WHf2VO8 (Pm), on the lattice of WTi2VO8 by DFT (LDA) => density of states within about 0.4 eV of the Fermi level 0.323 states/eV per atom, spin polarisation near the Fermi level 41.66 %, largest spin moment on one atom 1.432 μB
MoSn3S8 (R-3m) by DFT-PBEsol (remark: not the ground state) => density of states within about 0.4 eV of the Fermi level 0.426 states/eV per atom, spin polarisation near the Fermi level 23.83 %, largest spin moment on one atom 0.964 μB
calcium titanium oxide CaTi2O4 (Cmcm), -0.8% uniaxial strain along [010] by DFT-PBE => density of states within about 0.4 eV of the Fermi level 0.413 states/eV per atom, energy relative to the unstrained cell 0.480 meV/atom, uniaxial stress, positive in tension -1.691 GPa
molybdenum chromium nitride Mo2CrN3 (Cmc21) by DFT-PBEsol => density of states within about 0.4 eV of the Fermi level 0.625 states/eV per atom
Cd2Os2O7 (Fd-3m), -3% uniaxial strain along [111] by DFT (LDA) => density of states within about 0.4 eV of the Fermi level 0.555 states/eV per atom
HfCrN2 (P-6), on the lattice of HfMoN2 by TPSS => density of states within about 0.4 eV of the Fermi level 0.519 states/eV per atom
CoNi4Si10 (Immm), +2% biaxial strain in the (010) plane by r2SCAN+rVV10 (remark: doubtful: the average over energy may be far from the value at the Fermi level itself, and can even change the other way) => density of states within about 0.4 eV of the Fermi level 0.193 states/eV per atom
nickel germanide Ni5Ge3 (C2/c), -3% biaxial strain in the (100) plane by DFT-PBE => density of states within about 0.4 eV of the Fermi level 0.516 states/eV per atom, energy relative to the unstrained cell 17.95 meV/atom, mean in-plane stress, positive in tension -8.162 GPa
spinel cobalt(II) orthosilicate by DFT (LDA) => density of states within about 0.4 eV of the Fermi level 0.593 states/eV per atom, spin polarisation near the Fermi level -92.50 %, largest spin moment on one atom 2.549 μB [lab value: Co2SiO4 (Pnma): ordered moment 3.9 μB (for Co, 4.2 K, Co1 (4a) site, neutron diffraction)]
Zr3Si4C3Ge4 (R3m) by DFT-r2SCAN => density of states within about 0.4 eV of the Fermi level 0.402 states/eV per atom
orthorhombic MnCoSi (Pnma) by DFT-r2SCAN => density of states within about 0.4 eV of the Fermi level 0.296 states/eV per atom, spin polarisation near the Fermi level -11.50 %, largest spin moment on one atom 3.490 μB [lab value: ordered moment 3 μB (TiNiSi type, for Mn, approximate)]
Chevrel-phase InMo6Se8, +1% biaxial strain in the (0001) plane by DFT-PBEsol => density of states within about 0.4 eV of the Fermi level 0.556 states/eV per atom, energy relative to the unstrained cell 1.048 meV/atom, mean in-plane stress, positive in tension 0.882 GPa